| crystal | space group | case | method | remark | a_iso for calcium-43 [MHz] | anisotropic ⁴³Ca hyperfine constant b (A∥ = a + 2b) [MHz] |
|---|---|---|---|---|---|---|
| monoclinic Ga₂O₃ | - | complex of aluminum at the gallium position and calcium at the gallium position (AlGa–CaGa), charge +1, spin 1, on the Ga site with 6 O at a mean 2.00 Å and the Ga site with 6 O at a mean 2.00 Å, about C1 symmetry, nucleus: Ca with 6 O at 2.12 to 2.31 Å, part of the defect, 2.31 Å from the atom with the most spin | DD-PBE0 on HSE06 geometries | the isotropic part lacks core polarization | 2.60 | -0.22 |
| monoclinic HfO2 | P21/c | Ca on Hf's site next to N on O's site, charge +2, spin 1/2, on the O site with 3 Hf at a mean 2.08 Å, about C1 symmetry, nucleus: Ca with 6 O at 2.11 to 2.32 Å and 1 N at 2.49 Å, part of the defect, 2.49 Å from the atom with the most spin | HSE | the isotropic part lacks core polarization | -1.31 | -0.32 |
| α-Al₂O₃ | - | complex of calcium at the aluminum position and germanium at the aluminum position (CaAl–GeAl), charge +2, spin 1, about C1 symmetry, nucleus: Ca with 6 O at 2.07 to 2.35 Å, part of the defect, 4.13 Å from the atom with the most spin | r2SCAN on HSE06 geometries | the isotropic part lacks core polarization | -11.5 | -1.66 |
| monoclinic ZrO₂ | - | complex of calcium at the zirconium position and tantalum at the zirconium position (CaZr–TaZr), charge -2, spin 1/2, about C1 symmetry, nucleus: Ca with 7 O at 2.22 to 2.43 Å, part of the defect, 3.31 Å from the atom with the most spin | PBEsol on HSE06 geometries | the isotropic part lacks core polarization | -0.06 | -0.11 |